compound	space group	system	method	remark	result
amorphous SiO2 with 4.1 OH per nm²	-	etch step (*O)3SiF + FNO(g) → (*O)2SiF2 + *ONO (FNO breaking the Si-O back bond), at the Si that starts bonded to F at 1.58, O at 1.60, O at 1.61 and O at 1.63 Å, whose 1.60 Å bond breaks, 1.45 nm² cell	r2SCAN+rVV10	not checked against measurements; one patch of a glass that a learned potential made; one site of one small amorphous model; the reference surface relaxed to a lower form; the surface is metastable, as it has a lower form	pre-reaction adsorption energy (negative = favorable) -0.51 eV; product energy relative to the separated reactants -0.07 eV; reaction energy E$_{rxn}$ of product formation at the best site located, referenced to infinitely separated reactants -1.39 eV
gas-phase oxidative addition IrCp + SiH2Cl2 → IrH(SiHCl2)Cp	-	-	ωB97X-D3(BJ)	-	Hirshfeld partial charge on Ir in the reaction product -0.01 e
a Si dangling bond (backed by two C and one N) near the interface of nitrided SiO2 on 4H-SiC(11-20)	-	0.6 Å into the 4H-SiC from interface 2, total charge 0, reaction: Si-H + H2O → Si-OH + H2	r2SCAN+rVV10	one path at one site in one model; an end point may not be fully relaxed; not checked against measurements	initial-state energy relative to the isolated neutral passivated site and gas-phase H$_{2}$O 0.93 eV; saddle-point energy measured from the neutral passivated site and a gas-phase H$_{2}$O molecule at infinite separation 1.43 eV; final-state energy minus the summed energies of the separate neutral passivated site and gas-phase H$_{2}$O molecule -1.07 eV
Ar + Hf system (two neutral atoms in free space)	-	lowest-energy electronic solution found, head-on encounter, energy as E$_{CM}$	scalar-relativistic MP2	not checked against measurements	r$_{min}$(E = 300 eV) 0.829 Å; r$_{min}$(E = 1000 eV) 0.591 Å
bare (110) face of RuAl	-	C atom (in CH3; bonded to 3 H, and to 2 Ru and Al of the surface) of reacted ZnMe2 (split into CH3Zn (on Ru) and CH3 (on Al and Ru)), coverage = 1.00/nm2	RPBE ΔSCF on r2SCAN+rVV10 geometries	not checked against measurements; other products may be lower	core-level C 1s binding-energy shift (relative to C bonded to 3 H and Zn in gaseous ZnMe2, after adding the adsorbate-free surface's work function) -0.87 eV
ZrF$_{3}$(OH$_{2}$)⁻ formation by electron attachment to gas-phase ZrF$_{4}$(OH$_{2}$) with loss of a neutral fluorine atom	-	-	B2GP-PLYP-D3(BJ)//ωB97X-D3(BJ)	not checked against measurements	thermodynamic energy threshold E$_{thr}$ at 0 K 6.02 eV
bare anatase TiO2(101)	-	O atom (bonded to Mo, and to Ti of the surface) of intact adsorbed MoO2Cl2, coverage 0.86 per nm²	r2SCAN+rVV10	partly dissociated, with a bond stretched by over 18%	r(O-Mo) 1.75 Å; adsorbate–surface O–Ti bond length 2.17 Å; height above the topmost non-hydrogen atom of the adsorbate-free surface 1.1 Å
In at a Σ = 13 (320)[001] symmetric tilt GB in face-centred cubic Cu	-	one solute per 0.69 nm² of boundary area	PBEsol	the same calculation in r2SCAN missed its lab check	segregation energy at the preferred site with respect to the substitutional position in bulk Cu (negative = exothermic) -0.96 eV
cyclo[CH2CH2CH2CH2CH2CH2] adsorbed on Ru(10-15)	-	-	RPBE//rev-vdW-DF2	the same calculation in rev-vdW-DF2 missed its lab check	binding energy to the surface (negative if bound) 0.26 eV; energy of formation from CH$_{4}$(g) and H$_{2}$(g) 4.98 eV
TiAl3	I4/mmm	Ag migration by the vacancy mechanism, on Al's site, paired with a vacancy of Al	PBEsol on r2SCAN geometries	not checked against measurements; the host rearranges differently round the pair and the lone vacancy	solute–vacancy binding energy (positive = attractive) 0.32 eV
reaction Mo(EtCp)* → Mo(cyclo[C(CH2CH2)CHCHCHCH])* + H* on Mo(110)	-	-	RPBE//rev-vdW-DF2	-	forward barrier E$_{a}$,fwd, referenced to the adsorbed reactant 0.88 eV
peroxide defect formed by hole self-trapping (charge state +2) in a-InGaZnO$_{4}$	-	-	HSE06 (relaxed in HSE06)	a learned potential made the glass; not checked against measurements, and a related check on crystals missed	standard deviation over sites at the top of the valence band of the effective correlation energy U 0.21 eV
three-step thermal ALD of NbSi$_{2}$ with NbBr$_{5}$, SiCl$_{4}$ and H$_{2}$ pulses, in that order, on Si-terminated NbSi$_{2}$(10$\bar{1}$2)	-	doses: 10 Pa for 2 s then 100 Pa for 10 s then 100 Pa for 10 s, with 5 s purges	a mean-field microkinetic model on RPBE//rev-vdW-DF2 (worse than guessing on published processes)	this model missed its lab check; some by-products' volatility is assumed; saturation is unsure, as dense layers rebuild the surface; no growth of NbSi2; that may be false, as this functional puts deposition too far uphill	net Nb deposition per ALD cycle at 100 °C -0.14 atoms/nm²; net Si deposition per ALD cycle at 100 °C -0.28 atoms/nm²
gaseous SbH2(NEtMe)	-	name: (ethylmethylamido)dihydridoantimony	ωB97M-V without VV10//ωB97X-D3(BJ)	not checked against measurements	mean electronic polarisability at zero frequency 13.5 Å³
Be-substituted rocksalt MgO (4 Be_Mg per 16-f.u. cell)	-	single quasirandom P1 structure, (111) thin film at a biaxial misfit strain of -1%, pseudocubic lattice parameters a ≤ b ≤ c	PBEsol	the same calculation in PBEsol on the r2SCAN+rVV10 structure missed its lab check; for one orientation of the dopants	ε$_{∞}$ along a 3.19; high-frequency dielectric constant along b 3.19; optical permittivity ε$_{∞}$ along c 3.18
gas-phase dipolar dissociation e⁻ + C$_{2}$N$_{2}$ → CN⁺ + CN⁻ + e⁻	-	parent molecule: cyanogen	r2SCAN-D4//ωB97X-D3(BJ)	not checked against measurements	thermodynamic energy threshold E$_{thr}$ at 0 K 16.08 eV
single Cu atom on free-standing monolayer 1H-WS$_{2}$ with a single W vacancy	-	-	RPBE on r2SCAN+rVV10 geometries	the same calculation in r2SCAN+rVV10 missed its lab check	E$_{b}$ at the lowest-energy site, relative to the free atom (positive = bound) 3.83 eV; saddle-point energy for passing through, measured from the free-atom limit -3.76 eV; energy change from an adatom on the pristine sheet to the most stable site -3.29 eV; energy change from an adatom on the pristine sheet to the transition state for crossing the sheet -3.22 eV
gaseous CH3CHCCCH2	-	-	PBE0-D3(BJ)	-	permanent dipole moment 0.80 D; energy of the highest occupied molecular orbital (HOMO) -6.71 eV; theoretical E$_{LUMO}$ − E$_{HOMO}$ 5.35 eV; zero-point vibrational energy 233.5 kJ/mol; standard molar entropy at 298 K 314 J/(mol K)
F on O's site in amorphous Ga-Zn oxide (Ga:Zn = 5:1)	-	at an O site originally bonded to Ga at 1.84 Å, Ga at 1.92 Å, Ga at 1.96 Å, Fermi level at the conduction band minimum, against ½F2 and ½O2	HISS	a learned potential made the glass; not checked against measurements; one site in one model	E$_{f}$ (q = +1) 0.43 eV; E$_{f}$ (q = -1) 0.81 eV
P + Ga system (two neutral atoms in free space)	-	lowest-energy state found, ratio of the interatomic potential to the unscreened nuclear repulsion	scalar-relativistic r2SCAN	not checked against measurements	φ(r = 0.2 Å) 0.264; φ(r = 0.25 Å) 0.206; φ(r = 0.3 Å) 0.161; φ(r = 0.35 Å) 0.126; φ(r = 0.4 Å) 0.101; φ(r = 0.45 Å) 0.0822
perovskite CaTiO3 with 4 Sn for Ti in 8 formula units	-	one quasi-random cell, stress-free, space group P1, pseudocubic axes a ≤ b ≤ c, single domain at 0 K and fixed strain	PBEsol	the same calculation in r2SCAN+rVV10 missed its lab check; the cell is polar, so this may be a frozen ferroelectric's response; r2SCAN+rVV10 overestimates undoped CaTiO3's permittivity	average static dielectric constant 37.2; total (electronic + ionic) dielectric constant along a 55.4; b-axis static dielectric constant 27.5; static dielectric constant along c 28.6
Cl substituting for Ru at the RuAl(110)/Ta-terminated WC-type TaN(0001) coincidence interface	-	substituting at the Ru site of greatest compression, areal density one solute per 1.51 nm², 6:10 cell matching, rotation angle 24.7°, TaN in-plane strains of 1.6% and -0.5%	r2SCAN	not checked against measurements; an idealized interface, with no sites tried inside the TaN	E$_{seg}$ relative to a substitutional site in bulk RuAl (negative if bound) 0.29 eV
hydroxylated monoclinic HfO2(-111), with 2.3 terminal OH and 2.3 bridging OH per nm²	-	band of the rock of CH3 bonded to Si (the lower in wavenumber of 2 such; one mode per cell) at the reacting site after the step O-H* + SiMe2(NMe2)2 → O-SiMe2(NMe2)* + HNMe2, 1.3 nm² cell	PBEsol	not checked against measurements; the product may have lower forms; rough, from few k-points	in-plane IR intensity per cell (x + y) 1.4 km/mol
H-terminated GaP(001)-(2×2)	-	reaction As4(g) → As4* (adsorption of a growth species), one H on each dimer, 1.18 nm² cell	HSE06-D3(BJ)//r2SCAN+rVV10	not checked against measurements	adsorption energy (negative if bound) -0.90 eV